Calculated properties

NbAu₂ (I4/mmm, #139)
functional: GGA-PBEsol
compression modulus: 187 GPa

AgMg₃Zn₂ (Amm2, #38)
functional: MACE-MPA-0 (machine-learned potential)
cell volume per atom: 18.3 Å3/atom

AuCuAl (Ama2)
functional: LDA (VWN)
density of electronic states g(E) within roughly 0.2 eV on either side of the Fermi level: 0.271 states/eV per atom

VS₂ (P4₂/mnm, #136)
functional: BEEF-vdW
cell volume per atom: 17.7 Å3/atom

Sr₃Bi₂Se₆ (R3̄m, #166), -0.5% uniaxial strain along [1-100]
functional: DFT-LDA
calculated band gap: 0.59 eV

TaZr₂TiN₄ (Pmm2, #25)
functional: GAM
formation energy per atom: -0.83 eV/atom

Sn₃S₅Se (P31m, #157), +1.5% biaxial strain in the (0001) plane
functional: r2SCAN+D3(BJ)
strain energy per atom: 4.967 meV atom⁻¹
avg. in-plane stress (+ = tension): 2.194 GPa

Ba₂AuN (R3̄m, #166)
functional: EV93
remark: doubtful
orientationally averaged effective hole mass (harmonic average): 0.566 m₀

half-Heusler TiPtGe
functional: DFT-LDA
cell volume per atom: 16.9 Å3/atom

zinc-blende BeTe
functional: GGA-PBEsol
mean phonon thermal conductivity κ_ph at a temperature of 300 K: 85.64 W m-1 K-1
average lattice thermal conductivity of the isotopically pure crystal at 300 K: 178.6 W m-1 K-1

ScZr₄NbSi₄ (P4/m, #83)
functional: GGA-PBEsol
min. optical phonon freq. at Γ (imag. as negative): 123.6 cm-1
phonon-limited basal-plane resistivity at 300 K: 44.78 μΩ·cm
ρ_ph(300 K) along c: 55.01 μΩ·cm
λ_ep: 0.380
electron MFP at 300 K: 3.855 nm

FrKI₂ (R3̄m, #166)
functional: vdW-DF2
min. optical phonon freq. at Γ (imag. as negative): 46.42 cm-1